Calculations on a (100) slab of Nb6WRh intermetallic in I4/mmm (t_film = 11.4 Å) with rev-vdW-DF2 yield a vacuum work function of 4.7 eV.
With DFT-PBEsol, we obtain for a (11-20) slab of Sn2Si7C in R3m (t_film = 5.8 Å) a vacuum work function of 4.8 eV.
Calculations on the (110) surface of ScZrZn2 in Fm-3m (7.0 Å film) with DFT (LDA) yield a vacuum work function of 4.2 eV.
With DFT-r2SCAN, we obtain for a (11-20) film of CaNbB4 (about 8 Å thick, with Mg for the outermost Ca) a vacuum work function of 4.4 eV.
With DFT-PBEsol, we obtain for a (11-20) slab of Ni3GeSi in P-6m2 (t_film = 7.6 Å) a vacuum work function of 5.0 eV.
Calculations on a (101) slab of U2N2Te in I4/mmm (t_film = 7.3 Å) with r2SCAN+SOC yield a vacuum work function of 2.4 eV.
Calculations on a (110) film of ZnAl3 (about 8 Å thick ({100} on the underlying cubic axes), with Cd for the outermost Al) with rev-vdW-DF2 yield a vacuum work function of 4.3 eV.
With DFT-r2SCAN, we obtain for a (100) slab of hafnium germanide Hf2Ge in I4/mcm (t_film = 9.8 Å) a vacuum work function of 3.0 eV.
Calculations on a (001) slab of niobium chromium nitride Nb4CrN5 in I4/m (t_film = 6.5 Å) with DFT-HSE06 yield a vacuum work function of 2.8 eV.
Calculations on a (11-20) slab of Ir3Zn intermetallic in P-6m2 (t_film = 8.2 Å) with MVS yield a vacuum work function of 4.4 eV.
Calculations on a (10-11) slab of RhPd4 intermetallic in R-3m (t_film = 7.1 Å) with rev-vdW-DF2 yield a vacuum work function of 5.1 eV.
Calculations on a (110) slab of TiPdNiAl intermetallic in F-43m (t_film = 12.8 Å) with DFT-PBEsol yield a vacuum work function of 4.4 eV.
Calculations on a (110) slab of AgAuPdSn intermetallic in F-43m (t_film = 13.8 Å) with DFT-HSE06 (remark: doubtful) yield a vacuum work function of 4.5 eV.
Calculations on the (110) surface of Nb2W6Mo3 in C2/m (8.8 Å film) with DFT-PBEsol yield a vacuum work function of 4.5 eV.
Calculations on a (110) slab of Nb5V intermetallic in C2/m (t_film = 12.2 Å) with HISS+SOC yield a vacuum work function of 3.6 eV.
Calculations on a (110) film of MnAu2Zn (about 9 Å thick) with DFT-HSE06 yield a vacuum work function of 4.6 eV.
Calculations on a sheet of CoTeS in P3m1 (2 layers) with DFT (LDA) (remark: doubtful) yield a vacuum work function of 4.7 eV.
With DFT-HSE06, we obtain for a (100) slab of hafnium titanium oxide HfTi2O in Cmmm (t_film = 4.6 Å) a vacuum work function of 3.9 eV.
Calculations on a (101) slab of scandium silicide Sc5Si3 in I4/mcm (t_film = 11.9 Å) with optPBE-vdW yield a vacuum work function of 3.6 eV.
With DFT-PBEsol, we obtain for a film, in (100) orientation, of LaBi3 intermetallic (~9 Å slab cut parallel to {110} of the tetragonal parent structure, with Mg occupying the outermost Bi sites) a vacuum work function of 3.4 eV.
With DFT-PBEsol, we obtain for a film, in (110) orientation, of Co2PtAl3 intermetallic (with a thickness of about 8 Å, orientation given in the ordered crystal's own axes) a vacuum work function of 5.0 eV.
With MS0, we obtain for a film, in (0001) orientation, of CrAl3 intermetallic (around 9 Å in thickness) (remark: doubtful) a vacuum work function of 4.3 eV.
With SCAN+rVV10, we obtain for the (110) surface of CaIr2Sn2 in P4/nmm (8.7 Å film) a vacuum work function of 4.3 eV.
Calculations on a (0001) slab of Ta4Mo3 intermetallic in R-3m (t_film = 19.6 Å) with r2SCAN-L yield a vacuum work function of 3.7 eV.